DFT results

compound; space group; case; method; share of the heat-carrying phonons' scattering that is by four-phonon collisions at 300 K by the Boltzmann equation in PBEsol [%]; free path beyond which half of the heat is carried at 300 K by the Boltzmann equation in PBEsol [nm]
Hg2Ni3TeO8; No. 212; temperature: 300; DFT-PBEsol; 10.5; 9.2